| Crystal | System | Method | Remark | Result |
|---|---|---|---|---|
| bare (0001) face of ruthenium | reaction HfCl4 → HfCl3* + Cl* at a full inhibitor layer of N,N-dimethylaniline (bound by PhNMe2 → C8H10N* + ½ H2; 1.9 per nm²), 1.57 nm² surface unit cell | rev-vdW-DF2//r2SCAN+rVV10 | not checked against measurements; the inhibitors move aside, over an unknown barrier; the top may be a constrained point on the way into the layer | transition-state energy (relative to the separated reactants) 1.03 eV; shift of the transition-state energy by the inhibitor (inhibited less uninhibited surface, each at its best site) 3.36 eV |
| Ga-doped rutile TiO₂ with 2 Ga replacing Ti and 1 O vacancy per 12 formula units | lowest arrangement found, stress-free, space group Pmm2, the ideal rutile cell's axes a ≤ b | r2SCAN+rVV10 | not checked against measurements | lattice constant a 4.581 Å; lattice constant b 4.581 Å; lattice constant c 2.960 Å; volume per formula unit 31.04 Å³; largest deviation of a cell angle from 90° 1.2 degrees |